| formula | symmetry | system | functional | remark | specific surface energy [J/m^2] |
|---|---|---|---|---|---|
| In₂NAs(11-20) slab | P3m1, No. 156 | 3.9 Å thick film | PET-OMat-S (machine-learned potential) | - | 0.22 |
| orthorhombic PtSi | Pnma | (001) surface, 5.9 Å film | DFT (r2SCAN) | - | 1.58 |
| HfWO4 | P21/c | (001) surface, 7.7 Å film | DFT-PBE | doubtful: it includes the strain energy of another functional's geometry | 1.18 |
| TaSi₂ (tantalum disilicide) | I4/mmm, No. 139 | (001)-oriented surface, 4.1 Å thick film | PET-OMAD-S (machine-learned potential) | - | 2.07 |